Within DD-RSH-CAM with spin-orbit coupling, tetragonal AlInNa2Se4 (I-42m) is found to have a computed bandgap difference (lowest direct − fundamental, DD-RSH-CAM) of 0.13 eV.
Within r²SCANh, triclinic AuMn5Ag6F36 (P-1) is found to have a ρ_calc of 4.81 g/cm^3 and an energy relative to the most stable decomposition products of 12 meV/atom.